DFT results

rock-salt BaTe (Fm-3m), (110) surface
functional: r²SCAN
γ_surf: 0.5 J/m²

CaCrTi(PO₄)₃ (#161), (101̄4)-oriented surface
functional: r²SCAN+U
γ_surf: 0.8 J/m²

Si₂TeS₃ (#4), (001)-oriented surface
functional: r²SCAN+rVV10
γ_surf: 0.1 J/m²

MgZn4S5 (I-4), (100) surface
functional: r²SCAN+rVV10
γ_surf: 0.9 J/m²

AgPbBi₃Te₃ (#221), (111)-oriented surface
functional: r²SCAN+rVV10
γ_surf: 0.4 J/m²

SrOs₃RhB₄ (#7), (301̄)-oriented surface
functional: r²SCAN
γ_surf: 2.0 J/m²

Cs₂Au₂Cd (#71), (011)-oriented surface
functional: r²SCAN+rVV10
γ_surf: 0.3 J/m²

MgHgCd₂S₄ (#121), (102)-oriented surface
functional: r²SCAN
γ_surf: 0.5 J/m²

Mg10N (P-3m1), (10-15) surface
functional: r²SCAN
γ_surf: 0.8 J/m²

LaBiO₂Te (#63), (130)-oriented surface
functional: r²SCAN+rVV10
γ_surf: 0.8 J/m²

CuNOF₆ (#5), (301̄)-oriented surface
functional: r²SCAN+U+rVV10
remark: perhaps lowered by a distortion
γ_surf: 0.3 J/m²

TaNS (P213), (201) surface
functional: r²SCAN
γ_surf: 1.2 J/m²

MgHgSn₂P₄ (#121), (001)-oriented surface
functional: r²SCAN+rVV10
γ_surf: 0.9 J/m²

orthorhombic Y₂TiO₅ (#62), (010)-oriented surface
functional: r²SCAN
γ_surf: 1.2 J/m²

NaPrSnSe₃ (#156), (0001)-oriented surface
functional: r²SCAN+rVV10
γ_surf: 0.4 J/m²

HfTiNb3Tc (P4mm), (103) surface
functional: GGA-PBEsol
γ_surf: 2.3 J/m²

L10-ordered MnGa, (101)-oriented surface
functional: r²SCAN
γ_surf: 1.1 J/m²

SrBiGaTiO6 (Pm), (110) surface
functional: r²SCAN
γ_surf: 0.9 J/m²

Ta₁₀Ga₅GeC₂ (#38), (001)-oriented surface
functional: r²SCAN
γ_surf: 2.4 J/m²

kyawthuite (BiSbO4) (C2/c), (100) surface
functional: r²SCAN
γ_surf: 0.7 J/m²

Sr₃V₂O₈ (#166), (112̄3)-oriented surface
functional: r²SCAN
γ_surf: 0.8 J/m²

MoIr (#187), (101̄1)-oriented surface
functional: r²SCAN
γ_surf: 3.0 J/m²

Gd₂Mn₂Ni₅Cu₃ (#63), (130)-oriented surface
functional: r²SCAN
γ_surf: 1.8 J/m²

β-Ba₂TiO₄, (011)-oriented surface
functional: r²SCAN
γ_surf: 0.7 J/m²

CdZnGe₂As₄ (#82), (103)-oriented surface
functional: r²SCAN
γ_surf: 0.7 J/m²

Mg₇Mn₃V₃O₁₃ (#146), (41̄3̄2)-oriented surface
functional: r²SCAN
γ_surf: 1.1 J/m²

MgAg₇ (#225), (111)-oriented surface
functional: r²SCAN
γ_surf: 0.9 J/m²

GaTe (#140), (321)-oriented surface
functional: r²SCAN+rVV10
γ_surf: 0.3 J/m²

TiP₂O₇ (#14), (001)-oriented surface
functional: r²SCAN+rVV10
γ_surf: 1.0 J/m²

Ga₂Al₃P₃Se₃ (#26), (110)-oriented surface
functional: r²SCAN
γ_surf: 0.6 J/m²

Mg₄Pd₅Sn₄ (#215), (100)-oriented surface
functional: GGA-PBEsol
γ_surf: 1.2 J/m²

ErBiO₄ (#13), (111)-oriented surface
functional: r²SCAN
γ_surf: 1.1 J/m²